Simulation summary

formula & case & theory & remark & result \\
\hline
amorphous phase of In-Ga-Zn-O with 1:4:1 cation stoichiometry & Ga atom (with a share of the trapped electrons; neighbours O at 1.91, 1.93 and 1.94 Å; nearest metal Ga at 2.52 Å; 1.52 Å from the defect) at an O vacancy (charge 0; the missing O was bonded to 2 Ga and 1 Zn; nearest metals Ga at 1.5 Å, Ga at 1.6 Å, Zn at 2.7 Å, Ga at 3.0 Å and Ga at 3.5 Å) & HSE06 ΔSCF on r2SCAN geometries & not checked against measurements; a learned potential made the glass & Ga 2p BE shift vs. mean Ga BE of the defect-free film -0.08 eV \\
non-crystalline InGaZnO$_{4}$ & Ga atom (with a share of the trapped electrons; neighbours O at 1.89, 1.92 and 2.00 Å; nearest metal Zn at 2.60 Å; 1.37 Å from the defect) at an O vacancy holding one H (charge -1; as H on metal; the missing O was bonded to 2 Ga and 1 Zn; nearest metals Ga at 1.4 Å, Zn at 1.9 Å, Ga at 2.3 Å, Ga at 3.0 Å and Zn at 3.4 Å) & r2SCAN ΔSCF & not checked against measurements; a learned potential made the glass; it may ionize in a larger cell; metals trap two of the electrons, and in HSE06 such forms are almost never as stable as charge +1; without the cell's charged background, about 0.2 eV higher per unit of positive charge & Ga 2p BE shift vs. mean Ga BE of the defect-free film -0.95 eV \\
slab of GaN with SiO$_{2}$-covered polar faces & Ga atom (bonded to 3 O at 1.76 to 2.05 Å and 1 N at 1.96 Å; 1.8 Å from the defect's centre; 1.4 Å into the amorphous SiO2 from the interface at the N face (000-1) of GaN) at an O vacancy (charge +2; 1.7 Å into the amorphous SiO2 from the interface at the N face (000-1) of GaN) in a stack & r2SCAN ΔSCF on HSE06 geometries & atoms' shifts narrowly missed their lab check; one small model of the interface; atoms move off their sites; includes this model's interface dipole & shift in the gallium 2p core-electron binding energy from its mean inside the pristine GaN 2.39 eV \\
a-GaZnO (Ga:Zn = 2:1) & Ga atom (with a share of the trapped electrons; neighbours O at 1.94, 1.97 and 2.06 Å; nearest metal Zn at 2.44 Å; 3.0 Å from the defect) at interstitial H (charge -1; as a hydroxyl; nearest metals Ga at 2.4 Å, Zn at 2.7 Å, Ga at 2.7 Å, Ga at 3.0 Å and Zn at 3.1 Å) & HSE06 ΔSCF on r2SCAN geometries & not checked against measurements; a learned potential made the glass; metals trap two of the electrons; without the cell's charged background, about 0.2 eV higher per unit of positive charge & Ga 2p BE shift vs. mean Ga BE of the defect-free film -0.54 eV \\
amorphous phase of In-Ga-Zn-O with 2:3:1 cation stoichiometry & Ga atom (with a share of the trapped electrons; neighbours O at 1.93, 1.95 and 1.99 Å; nearest metal Zn at 2.51 Å; 1.77 Å from the defect) at an O vacancy with one H 3.9 Å away (charge -1; as H on metal; the missing O was bonded to 1 In, 2 Ga and 1 Zn; the metals nearest to the vacant site are Zn at 1.5 Å, Ga at 1.8 Å, Ga at 2.1 Å, Zn at 2.6 Å and In at 3.6 Å) & LAK ΔSCF on r2SCAN geometries & not checked against measurements; a learned potential made the glass; metals trap two of the electrons, and in HSE06 such forms are almost never as stable as charge +1; without the cell's charged background, about 0.2 eV higher per unit of positive charge & Ga 2p BE shift vs. mean Ga BE of the defect-free film -1.01 eV \\